| Crystal | Case | Method | Remark | Bader partial charge of vanadium at the transition state of the lowest-activation-energy hop [e] | V Bader volume in the transition state for the lowest-barrier migration hop [Å^3] | Local moment on the V atom at the top of the lowest migration barrier [μB] | Distance from V to its nearest atom at the easiest hop's saddle [angstrom] |
|---|---|---|---|---|---|---|---|
| V interstitial in a-WSi2 | relaxed from the largest voids, site-averaged | DFT (r2SCAN) | a learned potential made the glass | 0.88 | 10.9 | 1.20 | 2.40 |